Calculations on a layer of atomic H on the Rh(100) surface (H areal density 15.5 atoms nm⁻²) with RPBE on rescaled rev-vdW-DF2 geometries (remark: the same calculation in rev-vdW-DF2 missed its lab check on pure metals) yield an average H binding energy per atom relative to gas-phase ½ H2, negative when exothermic of -0.32 eV.